Calculated properties

* amorphous indium gallium zinc oxide with an atomic ratio of In:Ga:Zn = 3:1:2, O atom (bonded to 1 In and 2 Ga; 2.94 Å from the defect) at an O vacancy holding two H (charge +2; as one H on metal and a hydroxyl; the missing O was bonded to 1 In, 1 Ga and 2 Zn; nearest metals Zn at 1.7 Å, Ga at 2.0 Å, Zn at 2.1 Å, In at 3.0 Å and Ga at 3.4 Å): r²SCAN (remark: not checked against measurements; a learned potential made the glass; includes a lasting rearrangement of the glass; without the cell's charged background, about 0.2 eV higher per unit of positive charge; with the core hole its sign may differ) initial-state O 1s binding-energy shift (relative to its element's mean in the defect-free film) 0.32 eV, initial-state O 1s binding-energy shift (relative to the same atom without the defect) -0.04 eV